Computed values

According to PBE linear response, K2CoPdF6 [P4/m] (transition: Néel) has a Weiss temperature from linear-response exchange parameters of -480 K, a linear-response magnon bandwidth W of 326 meV and a spin-wave velocity v_sw from linear-response theory of 52.9 km/s.
According to r2SCAN linear response, tungsten(III) fluoride [Pm-3m, no. 221] (transition: Néel) has a Weiss temperature from linear-response exchange parameters of -635 K, a linear-response magnon bandwidth W of 130 meV and a spin-wave velocity v_sw from linear-response theory of 47.1 km/s.